First-principles data

| crystal | space group | system | functional | remark | result |
|---|---|---|---|---|---|
| Si35C37 | P-4m2, No. 115 | - | DFT (r2SCAN) | - | net moment 0.00 μB/atom |
| AcW2Si2C | P4/mmm, No. 123 | - | DFT (r2SCAN) | - | shear modulus 122 GPa; Young's modulus 295 GPa |
| ScW2B3 | Cmcm, No. 63 | - | DFT (r2SCAN) | - | energy of formation -0.53 eV/atom |
| PbSi2O6 | P-31m, No. 162 | - | r2SCAN+rVV10, for its lowest face | - | surface energy 1.56 J/m²; ionisation energy of the face 7.48 eV |
| Ta3Ir12Ge2 | P21/m | (001) surface | DFT (r2SCAN) | - | surface energy 1.34 J/m2 |
| Ca3Pt4Ge13 | Pm-3n, No. 223 | - | DFT (r2SCAN) | - | energy of formation -0.40 eV/atom |
| CsBa3O(N3)2F3 | C2/m, No. 12 | - | r2SCAN+rVV10 | - | energy of formation -1.90 eV/atom |
| CsErS2 | R-3m, No. 166 | (10-14) slab | DFT (r2SCAN) | 4f levels left out | ionization energy 4.41 eV |
| Th3As2Se | Immm, No. 71 | - | DFT-PBEsol | - | bulk modulus 110 GPa |
| BiSn5Se6 | Amm2, No. 38 | - | rev-vdW-DF2 | - | energy of formation -0.41 eV/atom |
| TlBa15W7TcO40 | Cm, No. 8 | - | hybrid DFT (HSE06) | - | computed band gap 2.20 eV |
| Co32Si15B | Cm, No. 8 | - | DFT (r2SCAN) | - | shear modulus 113 GPa; Young's modulus 290 GPa |
| Ti2W7N10 | P4/mmm | - | DFT (r2SCAN) | - | shear modulus 231 GPa; Young's modulus 567 GPa |
| RbAgZrSeS2 | Cmcm, No. 63 | - | r2SCAN+rVV10 | - | density 4.78 g/cm³; energy above competing phases 46 meV/atom; cohesive energy 4.45 eV/atom |
| Cs4Mg3As2S2 | P2, No. 3 | - | HSE06+D3 | - | computed least direct gap 1.89 eV; computed band gap with spin-orbit coupling 1.85 eV; density 4.17 g/cm³; energy above competing phases 134 meV/atom |
| Gd2Zr2O7 | Ama2 | - | hybrid DFT (HSE06) | - | computed least direct gap 5.32 eV |